{"formula": "Ba2LaNbO6", "sg": "I4/m", "case": "-1.6% uniaxial strain along [100]", "xc": "HSE", "lattice constant c [Å]": 8.754, "density [g/cm³]": 6.277, "mean distance to the nearest neighbour [Å]": 2.180, "shortest distance from La to its first shell of neighbours [Å]": 2.375, "longest distance from La to its first shell of neighbours [Å]": 2.378, "mean transverse strain [%]": 0.504}
{"formula": "orthorhombic Ta2TiMoSi4", "sg": "Pmm2", "xc": "r²SCAN", "remark": "doubtful", "lattice constant c [Å]": 5.092}
{"formula": "tetragonal gallium niobate", "sg": "I-4", "case": "uniaxial strain ε = -1% along [110]", "xc": "GGA-PBEsol", "lattice constant c [Å]": 8.468, "density [g/cm³]": 2.516, "mean distance to the nearest neighbour [Å]": 1.822, "shortest distance from O to its first shell of neighbours [Å]": 1.820, "longest distance from O to its first shell of neighbours [Å]": 1.831}
{"formula": "rhombohedral gallium", "sg": "R-3m", "case": "at a pressure of 3 GPa", "xc": "r²SCAN", "remark": "doubtful: two programs disagree under PBEsol", "lattice constant c [Å]": 18.10}